Computed values

Calculations on ZnMnGa4S8 (space group C2) (at 300 K) with r²SCAN yield a third-order anharmonic force in classically sampled thermal configurations as a percent of the harmonic force of 18, a percentage contribution of four-phonon processes to the scattering of heat-carrying phonons of 9 and a percentage of lattice thermal conductivity from wave-like tunnelling of 1.